Calculated properties

crystal	case	theory	remark	incorporation energy (negative if favourable) [eV]
clean InAs(110) surface	reaction P (adatom) + As (top layer) → P (top layer) + As (adatom) (incorporation of an adatom), periodic surface cell, 1.57 nm²	r2SCAN+rVV10	not checked against measurements	-0.03